Calculations on the LiF(001)–Sb(0001) interface with r2SCAN+rVV10 with HSE06 band edges yield a barrier height Φ_Bn of 6.86 eV.
Calculations on IrO2(100) [P42/mnm]/ZnSiN2(010) [Pna21] with r2SCAN+rVV10 with HSE06 band edges (remark: this method failed a lab check: a barrier's change between two metals on one substrate) yield a barrier height Φ_Bn of 2.83 eV and a barrier height Φ_Bp of 2.05 eV.
Calculations on Zr in place of Ni at the interface of NiSi2(110) on Si(110) (1.59×10¹⁴ per cm²) with DFT-r2SCAN (remark: another sort of site lies lower; an idealized interface; this method failed its lab check) yield an electron Schottky barrier height of 0.16 eV and a p-type Schottky barrier height of 0.62 eV.
With r2SCAN+rVV10 with HSE06 band edges, we obtain for antimonene monolayer on a NbC(100) electrode (remark: this method failed a lab check: a barrier's change between two contacts, against spectra) a barrier height Φ_Bn of 0.407 eV and a barrier height Φ_Bp of 1.063 eV.
With r2SCAN with HSE06 band edges, we obtain for F-terminated diamond(111) contacted by Au (remark: this method failed its lab check) a barrier height Φ_Bn of 1.50 eV and a barrier height Φ_Bp of 3.79 eV.
Calculations on Ti2AlN(0001) [P63/mmc]/GaAsO4(01-12) [P3121] with r2SCAN+rVV10 with HSE06 band edges (remark: this method failed a lab check: a barrier's change between two metals on one substrate) yield a barrier height Φ_Bn of 0.77 eV and a barrier height Φ_Bp of 4.54 eV.
With r2SCAN+rVV10 with HSE06 band edges, we obtain for Ni3N(0001) [P6322]/CdS(111)A [F-43m] (remark: this method failed a lab check: a barrier's change between two metals on one substrate) a barrier height Φ_Bn of 1.02 eV and a barrier height Φ_Bp of 1.09 eV.
With r2SCAN+rVV10 with HSE06 band edges, we obtain for HoS(100) [Fm-3m]/Ag2SO4(011) [Fddd] (remark: this method failed a lab check: a barrier's change between two metals on one substrate; 4f levels left out) a barrier height Φ_Bn of 0.60 eV and a barrier height Φ_Bp of 2.56 eV.
With r2SCAN+rVV10 with HSE06 band edges, we obtain for Nb4N5(100) [I4/m]/SrZnO2(101) [Pnma] (remark: this method failed a lab check: a barrier's change between two metals on one substrate) a barrier height Φ_Bn of 0.59 eV and a barrier height Φ_Bp of 3.27 eV.
With r2SCAN+rVV10 with HSE06 band edges, we obtain for Ti5Si3(0001) [P63/mcm]/C(111) [Fd-3m] (remark: this method failed a lab check: a barrier's change between two metals on one substrate) a barrier height Φ_Bn of 3.98 eV and a barrier height Φ_Bp of 1.32 eV.
With r2SCAN with HSE06 band edges, we obtain for GaP(001) contacted by Au (remark: this method failed a lab check: a barrier's change between two contacts on one III–V crystal; this method failed a lab check: a barrier's change between two nitrides or other such compounds on Si or Ge) a barrier height Φ_Bn of 1.35 eV and a barrier height Φ_Bp of 0.88 eV. As measured, Au on GaP has a Schottky barrier for electrons of 1.3 eV (300 K, n-type) and a Schottky barrier for holes of 0.96 eV (p-type).
Calculations on Si(110) contacted by Ag with r2SCAN with HSE06 band edges (remark: this method failed a lab check: a barrier's change between two contacts on one III–V crystal; this method failed a lab check: a barrier's change between two nitrides or other such compounds on Si or Ge) yield a barrier height Φ_Bn of 0.67 eV and a barrier height Φ_Bp of 0.44 eV. In experiments on Ag on Si, the Schottky barrier for electrons is 0.78 eV (single crystal, (111) face, 298 K, flat-band barrier, unreconstructed (1x1) interface, C-V) and the Schottky barrier for holes is 0.53 eV (p-type).
With r2SCAN with HSE06 band edges, we obtain for c-BN(001) contacted by ScNiGa2 (remark: this method failed its lab check) a barrier height Φ_Bn of 3.69 eV and a barrier height Φ_Bp of 2.09 eV.
With DFT-HSE06, we obtain for Se in place of N at the interface of Pt(311) on GaN(10-10) (2.02×10¹⁴ per cm²) (remark: a lone dopant may differ; an idealized interface; the same calculation in r2SCAN failed its lab check on Si and Ge) an electron Schottky barrier height of 1.31 eV and a p-type Schottky barrier height of 1.88 eV.
Calculations on Lu(10-11) [P63/mmc]/CuAlSe2(101) [I-42d] with r2SCAN+rVV10 with HSE06 band edges (remark: this method failed a lab check: a barrier's change between two metals on one substrate) yield a barrier height Φ_Bn of 0.57 eV and a barrier height Φ_Bp of 1.74 eV.
Calculations on Rh2Sn on Ge(111) with r2SCAN with HSE06 band edges (remark: this method failed its lab check) yield a barrier height Φ_Bn of 0.66 eV and a barrier height Φ_Bp of -0.01 eV.